Simulation summary

| compound | space group | functional | remark | result |
|---|---|---|---|---|
| Ac$_2$CrAlO$_6$ | #123 | DFT-PBEsol | not the ground state | elastic-constant Debye temperature T$_D$ 542.0 K |
| Ga$_4$P$_3$N | #221 | GFN1-xTB (tight binding) | - | bulk modulus K 85 GPa |